First-principles data

- bare Ta(110), surface Ta atom (bonded to 10 Ta, and to 2 C of the adsorbate; level with the adsorbate-free surface's top heavy atom) beside reacted C2H4 (split into C2H2 (on Ta) and 2 × H (on Ta)), coverage 0.81 per nm²: r2SCAN ΔSCF on r2SCAN+rVV10 geometries (remark: other products may be lower) Ta 4f7/2 BE (vs. E_F, one-point calibration to experiment) 22.09 eV, Ta 4f7/2 CLS relative to the substrate component 0.53 eV, initial-state term of ΔE_B(Ta 4f7/2) relative to the substrate line 0.55 eV, final-state (screening) contribution to the Ta 4f7/2 binding energy shift from the substrate line -0.02 eV